Calculated properties

| crystal | space group | system | experiment | method | calculated band gap [eV] |
|---|---|---|---|---|---|
| Bi1 Pb2 Se6 Ti1 | R3̄, no. 148 | - | - | HSE06 | 0.00 |
| cubic perovskite KNbO₃ | - | uniaxial strain ε = +1% along [001] | - | HSE06 | 2.81 |
| Hf2 O8 Ti1 Zr1 | P4̄2m, no. 111 | -1% (001) biaxial strain | - | r2SCAN | 3.82 |
| Sr4Zr3O10 | I4/mmm | - | - | M05-2X | 8.22 |
| ZnS | P63mc | - | ZnS (zinc blende, F-43m): band gap = 3.68 eV (direct, bulk) | HSE06 | 3.40 |
| Pd4 Pt1 Se1 | C2/m, no. 12 | - | - | vdW-DF-cx | 0.00 |
| Ag1 Cu1 Pd4 | C2/m, no. 12 | - | - | r2SCAN | 0.00 |
| Bi1 P1 Pt16 | C2/m, no. 12 | - | - | HSE06 | 0.00 |
| cubic MoC | Fm3̄m, no. 225 | - | band gap = 0 eV (NaCl type, a metal, no gap) | PBEsol | 0.00 |
| Hg2 Se1 Sn2 Te3 | Cmmm, no. 65 | - | - | HSE06 | 0.00 |
| Mn1 Ni2 Ta1 | P4/mmm, no. 123 | - | - | MS1 | 0.00 |
| Ge1 Ni2 S4 | Fd3̄m, no. 227 | +3% biaxial (001) strain at constant perpendicular cell length | - | r2SCAN | 0.00 |
| Li2 P2 Sn1 | P3̄m1, no. 164 | - | - | MS-B86bl | 0.00 |
| tetragonal CaTiO₃ | - | uniaxial strain ε = -0.75% along [110] | unstrained CaTiO3 (orthorhombic, Pnma): band gap = 3.6 eV | r2SCAN+D3(BJ) | 2.80 |
| C₁₂H₁₀Cl₂ZnN₂O₄ | P1̄, no. 2 | - | - | DD-PBE0 | 5.24 |
| C1 S2 | P3̄m1, no. 164 | - | - | HSE12s | 0.00 |